Simulation summary

Q: What does MACE-MPA-0 (machine-learned potential) give for ordered Ge₀.₅Si₀.₅O₂(001) surface in P2₁ (14.3 Å thick film)?
A: The surface energy is 1.39 J/m².

Q: What does LDA give for Tl₃Pb(0001) surface in P6₃/mmc (8.4 Å thick film)?
A: The surface energy is 0.36 J/m².